Simulation summary

With HSE06, we obtain for the (10-10) facet of Sc4RhCu2Ga [R-3m, no. 166] (5.3 Å film) a work function φ of 3.34 eV.

With HSE06, we obtain for the (100) facet of Nb3Ge2 [P4/mbm, no. 127] (13.6 Å film) a work function φ of 4.23 eV.

With HSEsol, we obtain for the (11-20) facet of MnHgTe2 [R-3m, no. 166] (5.7 Å film) (remark: doubtful: this k-mesh is coarse for a metal) a work function φ of 5.04 eV.

With GGA-PBEsol, we obtain for the (110) facet of FePt4Pd4 [I4/mmm, no. 139] (17.4 Å film) a work function φ of 5.24 eV.

Calculations on the (11-20) facet of MgB [R-3m, no. 166] (4.7 Å film) with vdW-DF3-opt1 yield a work function φ of 3.92 eV.

With MS0, we obtain for the (0001) facet of Mg3Y2Au4 [P-3m1, no. 164] (9.5 Å film) a work function φ of 3.65 eV.

Calculations on the (100) facet of Au8Ag3 [C2/m, no. 12] (13.2 Å film) with r2SCAN+SOC yield a work function φ of 4.87 eV.

Calculations on the (10-10) facet of WCo4Al [P-3m1, no. 164] (12.0 Å film) with GGA-PBEsol yield a work function φ of 4.50 eV.

With HSE06, we obtain for the (10-11) facet of CaPt6B2 [P6/mmm, no. 191] (10.8 Å film) a work function φ of 5.04 eV.

With HSE06, we obtain for the (110) facet of ZrPtZn2 [F-43m, no. 216] (4.5 Å film) a work function φ of 4.05 eV.

Calculations on the (100) facet of AuAg4In [Cmmm, no. 65] (8.2 Å film) with HSE06 yield a work function φ of 4.29 eV.

With GGA-PBEsol, we obtain for the (100) facet of MgNiSn2 [Cmmm, no. 65] (9.2 Å film) a work function φ of 4.17 eV.

With HISS, we obtain for a (111) surface slab of CmPd3 (about 7 Å thick, with Pb for the outermost Cm) (remark: doubtful) a work function φ of 4.44 eV.

Calculations on the (100) facet of WPt5 [Cmmm, no. 65] (7.8 Å film) with GGA-PBEsol yield a work function φ of 5.44 eV.

With HSE06, we obtain for the (110) surface of Hf3ZrRh2 [P4/mmm] (6.9 Å film) a work function φ of 3.91 eV.

Calculations on the (100) facet of Mg3Ge2 [P4_32_12, no. 96] (8.0 Å film) with GGA-PBEsol yield a work function φ of 3.82 eV.

Calculations on a (110) film of HfTiCu (about 11 Å thick) with vdW-DF-cx yield a work function φ of 3.47 eV.

Calculations on the (110) surface of Hf2Co4Ga3 [C2/m] (11.1 Å film) with WC (remark: doubtful) yield a work function φ of 3.36 eV.

With optB86b-vdW, we obtain for the (0001) facet of Ta2Mo3 [R-3m, no. 166] (18.5 Å film) a work function φ of 4.07 eV.

With r²SCAN, we obtain for the (11-20) facet of CoPtGe4 [R-3m, no. 166] (8.1 Å film) a work function φ of 4.91 eV.

With MS0, we obtain for the (100) facet of BaAuSn [Imm2, no. 44] (9.9 Å film) a work function φ of 2.99 eV.

Calculations on the (110) facet of SnPtGe [F-43m, no. 216] (4.4 Å film) with HSE06 (remark: doubtful) yield a work function φ of 4.51 eV.

With BLYP, we obtain for the (11-20) facet of Nb4NiInC2 [P-6m2, no. 187] (4.7 Å film) a work function φ of 3.28 eV.

With HSE06, we obtain for the (110) surface of GeTe2 [I-42d] (12.3 Å film) (remark: doubtful) a work function φ of 4.96 eV.